First-principles data

Zn on In's site in bixbyite In2O3 (Ia-3) (C2-symmetric In site, charge +3, 2 unpaired electrons, no free-carrier scattering, 1e20 defects/cm³) was studied in HSE06 (partly with r2SCAN force constants) + T-matrix and Boltzmann transport (remark: the same calculation in r2SCAN missed its lab check on dopants that give free carriers; the defect's scattering is probably a little low; leaves out scattering by the defect's spin or reorientation; rough, as an atom is too loosely held to be harmonic), where its decrease in the lattice contribution to the thermal conductivity at 300 K equals 33 % and its excess thermal resistivity at 300 K equals 38 m K/kW.